Relaxed structures from a DFT study of Be on B's site at the perfect screw dislocation in BN (F-43m)

They can include metastable forms and reference structures, such as a clean host or a free molecule. Learned potentials proposed many of the starting structures, and made any amorphous part.

The defect in the dipole's cell (B287BeN288, net moment 1 μB), relaxed in r2SCAN:
576
Lattice="13.5706 -12.5353 1.2763 13.1723 12.5353 -1.2763 0 0 10.2107" pbc="T T T"
N 7.883 5.994 -0.603
B 9.374 6.5 -0.477
N 9.375 8.05 -0.455
N 10.876 3.888 -0.352
N 16.783 6.029 -0.356
B 18.266 6.554 -0.433
N 15.313 3.932 -0.271
B 12.352 4.422 -0.309
B 16.784 4.47 -0.326
N 12.345 5.985 -0.334
B 13.82 6.521 -0.31
N 13.814 8.084 -0.285
B 10.854 8.577 -0.339
B 15.285 8.621 -0.279
N 10.85 10.132 -0.253
N 13.869 1.825 -0.153
B 15.322 2.368 -0.187
N 15.267 10.188 -0.201
B 12.308 10.678 -0.172
N 12.473 -0.288 0.033
N 16.86 -0.238 0.031
B 9.507 0.197 0.01
B 25.095 0.227 0.009
B 2.742 0.284 0.021
B 13.912 0.256 -0.014
B 16.916 -1.809 0.197
N 8.153 -0.384 0.246
B 7.046 0.39 0.243
N 2.71 1.851 0.165
B 4.158 2.399 0.249
N 11.047 -2.397 0.253
N 4.16 3.953 0.34
B 22.051 2.318 0.439
B 19.944 -3.904 0.515
N 19.943 -2.339 0.469
B 8.084 -1.86 0.481
N 7.13 1.865 0.507
N 22.015 3.892 0.505
B 5.636 4.476 0.458
B 7.129 6.533 0.605
B 6.577 -3.899 0.764
N 6.573 -2.334 0.813
B 21.451 -1.87 0.791
N 20.494 1.857 0.77
B 8.649 2.333 0.794
N 8.639 3.894 0.765
B 19.013 4.474 0.813
N 10.12 5.972 0.845
N 19.012 6.028 0.796
N 5.088 -4.419 0.864
N 17.527 3.953 0.939
B 10.128 4.412 0.866
B 11.601 6.5 0.921
B 16.04 6.544 0.942
N 11.598 8.059 0.948
N 21.525 -0.387 1.027
B 20.405 0.4 1.033
B 17.52 2.399 1.028
N 13.099 3.907 1
B 14.569 4.446 0.995
N 14.564 6.008 0.967
N 16.033 8.108 0.964
B 13.069 8.598 1.002
B 3.553 -1.808 1.081
N 11.658 1.8 1.081
N 16.069 1.851 1.114
B 13.116 2.341 1.082
N 13.056 10.16 1.081
B 14.513 10.704 1.118
N 25.852 -0.293 1.242
N 10.289 -0.317 1.344
N 14.666 -0.262 1.304
N 3.499 -0.235 1.25
N 19.069 -0.209 1.312
B 11.716 0.226 1.267
B 22.891 0.204 1.265
B 0.55 0.255 1.29
B 4.922 0.324 1.331
B 16.104 0.286 1.258
B 14.705 -1.83 1.435
N 11.875 -10.739 1.473
B 13.322 -10.196 1.47
N 13.251 -2.372 1.471
B 10.298 -1.878 1.527
N 4.907 1.88 1.523
N 13.303 -8.629 1.552
B 14.768 -8.091 1.558
N 14.764 -6.527 1.587
B 11.799 -6.035 1.631
B 16.236 -5.991 1.611
N 11.796 -4.473 1.604
N 16.231 -4.427 1.59
B 13.264 -3.937 1.55
B 17.706 -3.898 1.632
N 17.688 -2.327 1.554
B 19.155 -1.796 1.586
N 22.801 1.778 1.597
B 10.327 -8.126 1.681
N 10.321 -6.561 1.707
N 8.837 -2.416 1.702
B 6.364 2.411 1.707
N 19.211 -6.508 1.759
B 8.829 -3.95 1.773
N 6.388 3.946 1.783
B 7.334 -5.999 1.945
N 20.701 -4.446 1.875
B 21.264 4.432 1.863
N 7.883 5.994 1.95
N 7.33 -4.44 1.958
N 19.76 3.942 2.045
B 7.883 4.439 1.953
B 22.2 -3.955 2.055
N 22.208 -2.42 2.126
B 19.737 2.41 2.117
B 9.375 6.5 2.076
B 18.267 6.552 2.118
N 9.375 8.05 2.098
B 4.338 -3.898 2.199
B 5.788 -1.795 2.246
N 9.426 1.78 2.229
N 10.876 3.888 2.201
B 12.352 4.422 2.244
B 16.786 4.47 2.226
N 12.345 5.985 2.219
N 16.784 6.028 2.197
B 13.82 6.521 2.243
B 10.854 8.577 2.212
N 4.319 -2.326 2.279
B 23.676 -1.881 2.3
N 18.273 1.878 2.309
B 10.894 2.318 2.282
N 15.314 3.932 2.282
N 13.814 8.084 2.268
B 15.285 8.621 2.274
N 10.851 10.133 2.296
N 13.87 1.825 2.401
B 15.324 2.368 2.365
N 15.267 10.188 2.352
B 12.309 10.678 2.38
N 1.304 -0.263 2.525
N 23.666 -0.322 2.479
N 5.698 -0.205 2.53
B 13.912 0.256 2.539
B 18.287 0.329 2.5
N 12.473 -0.289 2.586
N 16.867 -0.235 2.583
B 9.507 0.196 2.563
B 25.099 0.226 2.558
B 2.744 0.284 2.573
N 14.082 -10.713 2.704
B 15.531 -10.168 2.741
B 12.501 -1.856 2.724
B 16.92 -1.807 2.75
N 2.712 1.851 2.717
B 11.103 -10.219 2.817
N 15.518 -8.604 2.824
N 14.012 -4.45 2.838
B 15.48 -3.913 2.832
N 11.047 -2.399 2.806
N 15.463 -2.346 2.755
N 8.152 -0.385 2.799
B 7.046 0.39 2.796
B 4.159 2.399 2.802
N 11.081 -8.649 2.902
B 12.553 -8.116 2.86
B 16.984 -8.065 2.88
N 12.546 -6.551 2.886
N 16.983 -6.506 2.91
B 14.018 -6.015 2.862
B 11.051 -3.957 2.892
N 4.16 3.953 2.892
B 9.575 -6.037 3.028
B 18.462 -5.982 2.987
N 9.575 -4.484 3.007
N 18.459 -4.42 2.968
N 19.945 -2.338 3.022
B 8.084 -1.861 3.034
B 22.037 2.329 3.011
B 5.636 4.476 3.011
B 19.945 -3.904 3.068
N 7.13 1.865 3.06
N 22.016 3.89 3.058
N 8.085 -6.543 3.154
B 7.13 6.533 3.158
B 6.578 -3.902 3.316
B 21.454 -1.871 3.346
N 20.504 1.859 3.32
B 8.648 2.333 3.346
N 8.639 3.894 3.318
N 19.014 6.024 3.348
N 5.089 -4.42 3.416
N 6.573 -2.335 3.365
B 10.128 4.412 3.419
B 19.013 4.473 3.371
N 10.12 5.972 3.398
N 17.531 3.952 3.491
B 14.569 4.446 3.547
N 14.564 6.009 3.519
B 11.601 6.501 3.474
B 16.04 6.544 3.494
N 11.597 8.061 3.501
N 16.033 8.108 3.517
B 3.553 -1.808 3.634
N 21.529 -0.388 3.581
B 20.411 0.398 3.59
N 11.658 1.799 3.633
B 13.116 2.341 3.634
B 17.528 2.4 3.581
N 13.099 3.907 3.552
B 13.068 8.599 3.555
N 13.055 10.161 3.634
N 16.075 1.852 3.665
B 14.512 10.705 3.671
N 25.854 -0.293 3.791
N 3.499 -0.235 3.803
B 11.716 0.226 3.82
B 22.895 0.204 3.813
B 0.551 0.255 3.841
B 16.109 0.287 3.81
N 10.289 -0.318 3.896
N 14.669 -0.261 3.856
N 19.073 -0.206 3.864
B 4.922 0.324 3.884
N 11.87 -10.74 4.016
B 13.326 -10.196 4.02
N 13.252 -2.372 4.023
B 14.706 -1.83 3.987
N 13.305 -8.63 4.104
B 14.77 -8.091 4.111
N 14.765 -6.527 4.139
N 16.231 -4.427 4.142
B 13.265 -3.937 4.103
N 17.69 -2.326 4.106
B 10.298 -1.88 4.079
B 19.157 -1.796 4.14
N 22.812 1.771 4.121
N 4.907 1.88 4.076
B 10.331 -8.126 4.236
B 11.8 -6.036 4.184
B 16.236 -5.991 4.164
N 11.797 -4.474 4.157
B 17.706 -3.898 4.185
N 10.322 -6.564 4.259
N 19.211 -6.508 4.311
B 8.83 -3.953 4.325
N 8.836 -2.419 4.254
B 6.364 2.411 4.26
N 6.387 3.946 4.336
N 20.702 -4.445 4.428
B 21.263 4.433 4.431
B 7.334 -6.005 4.498
N 7.331 -4.446 4.508
B 7.883 4.439 4.506
N 7.883 5.994 4.503
B 22.2 -3.955 4.608
N 19.762 3.942 4.602
B 9.375 6.5 4.629
N 22.208 -2.421 4.679
B 19.738 2.412 4.686
N 16.783 6.028 4.748
B 18.266 6.552 4.672
N 9.375 8.051 4.651
B 4.338 -3.899 4.751
N 4.319 -2.327 4.831
B 5.788 -1.795 4.798
N 9.426 1.78 4.782
B 10.894 2.318 4.834
N 10.876 3.888 4.754
N 15.314 3.932 4.833
B 12.352 4.422 4.796
B 16.785 4.47 4.779
N 12.345 5.985 4.771
B 13.82 6.522 4.796
N 13.813 8.085 4.821
B 10.853 8.58 4.766
B 15.285 8.622 4.826
B 23.678 -1.88 4.851
N 18.276 1.879 4.863
B 15.324 2.368 4.916
N 10.849 10.135 4.851
N 15.266 10.188 4.904
B 12.306 10.68 4.934
N 23.672 -0.329 5.023
N 13.87 1.825 4.951
N 1.303 -0.263 5.078
N 12.473 -0.289 5.138
N 5.698 -0.205 5.083
N 16.869 -0.234 5.135
B 9.507 0.196 5.116
B 25.101 0.226 5.108
B 2.742 0.284 5.127
B 13.912 0.256 5.091
B 18.29 0.33 5.055
N 14.084 -10.713 5.253
B 15.532 -10.168 5.292
N 15.464 -2.346 5.307
B 12.501 -1.856 5.276
B 16.921 -1.806 5.303
B 7.046 0.389 5.349
N 2.71 1.851 5.271
B 11.108 -10.221 5.365
N 15.518 -8.604 5.377
B 12.554 -8.116 5.413
B 16.984 -8.065 5.433
N 12.546 -6.551 5.439
B 14.018 -6.015 5.415
N 14.012 -4.45 5.39
B 11.051 -3.958 5.445
B 15.48 -3.913 5.385
N 11.047 -2.399 5.358
N 8.152 -0.385 5.35
B 4.158 2.399 5.355
N 4.16 3.953 5.445
N 11.082 -8.651 5.452
N 16.983 -6.506 5.463
B 18.462 -5.981 5.539
N 18.459 -4.419 5.52
B 9.575 -6.037 5.583
N 9.575 -4.485 5.559
B 19.945 -3.903 5.62
N 19.945 -2.337 5.574
B 8.084 -1.861 5.585
N 7.13 1.865 5.613
B 22.049 2.324 5.577
N 22.02 3.888 5.616
B 5.636 4.476 5.564
N 8.085 -6.543 5.708
B 7.129 6.534 5.711
B 6.576 -3.9 5.867
N 6.573 -2.335 5.916
B 21.455 -1.869 5.898
N 20.51 1.858 5.882
B 8.648 2.333 5.899
N 8.639 3.894 5.87
B 19.011 4.474 5.931
N 19.012 6.027 5.901
N 5.089 -4.42 5.968
N 17.527 3.953 6.043
B 10.127 4.412 5.972
N 10.12 5.973 5.951
B 11.601 6.502 6.026
B 16.039 6.544 6.047
N 21.533 -0.389 6.131
B 17.519 2.4 6.134
N 13.099 3.907 6.105
B 14.569 4.446 6.099
N 14.564 6.009 6.072
N 11.597 8.061 6.053
N 16.033 8.108 6.069
B 13.068 8.599 6.108
B 3.552 -1.808 6.186
B 20.416 0.4 6.152
N 11.658 1.8 6.186
N 16.069 1.852 6.214
B 13.115 2.341 6.186
N 13.054 10.162 6.187
B 14.511 10.706 6.224
N 25.85 -0.292 6.346
N 10.289 -0.317 6.449
N 14.667 -0.261 6.408
N 3.498 -0.235 6.356
N 19.074 -0.205 6.42
B 11.716 0.226 6.372
B 22.909 0.21 6.355
B 0.547 0.256 6.395
B 4.921 0.324 6.437
B 16.106 0.286 6.361
B 14.705 -1.83 6.539
N 11.884 -10.741 6.558
B 13.327 -10.197 6.569
N 13.251 -2.372 6.576
B 10.298 -1.879 6.631
N 22.863 1.732 6.619
N 4.906 1.88 6.629
N 13.304 -8.63 6.656
B 14.769 -8.091 6.664
N 14.764 -6.527 6.692
B 11.799 -6.036 6.738
B 16.236 -5.991 6.717
N 11.796 -4.474 6.709
N 16.231 -4.427 6.695
B 13.264 -3.937 6.656
B 17.706 -3.898 6.737
N 17.689 -2.326 6.659
B 19.157 -1.795 6.694
B 10.329 -8.128 6.795
N 10.322 -6.563 6.812
N 8.837 -2.417 6.806
B 6.364 2.411 6.813
N 19.211 -6.508 6.864
B 8.829 -3.951 6.878
N 6.387 3.946 6.889
N 20.701 -4.445 6.98
B 21.261 4.456 7.002
B 7.33 -5.996 7.052
N 7.329 -4.44 7.058
B 7.883 4.439 7.059
N 7.883 5.994 7.055
B 22.2 -3.953 7.161
N 22.206 -2.418 7.233
N 19.754 3.946 7.16
B 9.374 6.5 7.181
B 18.266 6.554 7.226
N 9.374 8.051 7.203
B 4.338 -3.898 7.303
N 9.426 1.78 7.334
B 19.721 2.411 7.263
N 10.876 3.888 7.306
B 12.352 4.422 7.349
B 16.784 4.47 7.333
N 12.345 5.985 7.324
N 16.783 6.029 7.302
B 13.82 6.522 7.348
B 10.853 8.579 7.318
N 4.319 -2.326 7.383
B 23.673 -1.873 7.41
B 5.787 -1.795 7.351
N 18.252 1.879 7.407
B 10.894 2.318 7.387
N 15.313 3.932 7.386
N 13.814 8.085 7.373
B 15.285 8.622 7.379
N 10.849 10.134 7.405
N 13.869 1.825 7.504
B 15.322 2.368 7.469
N 15.266 10.188 7.457
B 12.306 10.68 7.487
N 1.302 -0.263 7.631
N 23.664 -0.322 7.587
N 5.698 -0.205 7.635
B 13.912 0.256 7.643
B 18.279 0.329 7.605
N 12.473 -0.288 7.69
N 16.862 -0.236 7.686
B 9.507 0.197 7.668
B 25.09 0.229 7.668
B 2.741 0.284 7.679
N 14.078 -10.713 7.808
B 15.528 -10.168 7.846
B 12.501 -1.856 7.829
N 2.709 1.851 7.823
B 11.103 -10.231 7.909
N 15.516 -8.604 7.93
N 14.012 -4.45 7.943
B 15.479 -3.914 7.937
N 11.047 -2.397 7.911
N 15.462 -2.347 7.859
B 16.918 -1.808 7.855
N 8.152 -0.384 7.903
B 7.046 0.39 7.901
B 4.157 2.399 7.908
N 11.077 -8.652 8.007
B 12.546 -8.118 7.968
B 16.983 -8.066 7.985
N 12.545 -6.551 7.991
N 16.982 -6.507 8.016
B 14.016 -6.016 7.968
B 11.051 -3.955 7.997
N 4.159 3.953 7.998
B 9.574 -6.03 8.137
B 18.461 -5.982 8.092
N 9.575 -4.479 8.111
N 18.458 -4.42 8.073
N 19.941 -2.337 8.126
B 8.084 -1.86 8.138
Be 22.014 2.324 8.083
B 5.636 4.476 8.116
B 19.944 -3.903 8.172
N 7.13 1.865 8.166
N 22.005 3.981 8.183
N 8.078 -6.522 8.255
B 7.129 6.534 8.263
B 6.576 -3.899 8.421
B 21.45 -1.862 8.449
N 8.639 3.894 8.423
N 5.088 -4.419 8.521
N 6.573 -2.334 8.47
N 20.405 1.846 8.476
B 8.648 2.333 8.452
B 10.128 4.412 8.524
B 19.01 4.476 8.482
N 10.12 5.972 8.503
N 19.011 6.03 8.455
N 17.524 3.953 8.598
N 14.564 6.009 8.625
B 11.601 6.501 8.579
B 16.039 6.544 8.6
N 11.597 8.06 8.606
N 16.033 8.108 8.622
B 3.553 -1.808 8.739
N 21.515 -0.378 8.685
B 20.381 0.403 8.708
N 11.658 1.8 8.739
B 13.115 2.341 8.739
B 17.516 2.399 8.688
N 13.099 3.907 8.658
B 14.569 4.446 8.652
B 13.069 8.598 8.66
N 13.055 10.161 8.74
N 16.067 1.851 8.77
B 14.512 10.705 8.776
N 25.85 -0.292 8.901
N 3.499 -0.235 8.908
B 11.716 0.226 8.925
B 22.881 0.233 8.943
B 0.546 0.256 8.948
B 16.104 0.286 8.914
N 10.289 -0.317 9.001
N 14.666 -0.262 8.961
N 19.054 -0.224 8.978
B 4.921 0.324 8.989
N 11.864 -10.743 9.123
B 13.314 -10.198 9.128
N 13.251 -2.371 9.129
B 14.705 -1.83 9.092
N 13.3 -8.631 9.21
B 14.766 -8.092 9.216
N 14.763 -6.528 9.244
N 16.229 -4.429 9.247
B 13.264 -3.936 9.208
N 17.684 -2.331 9.212
B 10.299 -1.878 9.184
B 19.147 -1.798 9.244
N 4.906 1.88 9.181
B 11.798 -6.03 9.29
B 16.234 -5.992 9.269
N 11.799 -4.469 9.262
B 17.703 -3.9 9.29
N 22.824 1.758 9.308
B 10.305 -8.114 9.353
N 10.329 -6.546 9.365
N 19.211 -6.508 9.417
B 8.829 -3.949 9.431
N 8.837 -2.416 9.359
B 6.364 2.411 9.365
N 6.387 3.946 9.441
N 20.701 -4.445 9.532
B 21.272 4.446 9.513
B 7.331 -5.995 9.608
N 7.329 -4.438 9.614
B 7.883 4.439 9.611
B 22.199 -3.953 9.712
N 19.753 3.947 9.708
N 22.206 -2.417 9.784
B 19.718 2.404 9.772
B 4.338 -3.898 9.857
N 4.319 -2.326 9.936
B 5.788 -1.795 9.904
N 9.426 1.78 9.887
B 10.894 2.318 9.94
B 23.675 -1.879 9.961
N 18.253 1.876 9.975
N 23.666 -0.332 10.144
N 1.302 -0.263 10.184
N 5.698 -0.204 10.188
B 18.276 0.327 10.159
N 14.077 -10.713 10.362
B 15.528 -10.168 10.398
N 15.461 -2.348 10.413
B 12.501 -1.855 10.382
B 11.077 -10.225 10.49
N 15.516 -8.604 10.482
B 12.545 -8.117 10.519
B 16.983 -8.066 10.538
N 12.546 -6.55 10.544
B 14.016 -6.016 10.52
N 14.012 -4.45 10.496
B 11.051 -3.954 10.55
B 15.479 -3.914 10.49
N 11.076 -8.646 10.564
N 16.982 -6.507 10.568
B 18.461 -5.982 10.645
N 18.458 -4.421 10.626
B 9.574 -6.029 10.687
N 9.575 -4.478 10.666
N 8.079 -6.524 10.822
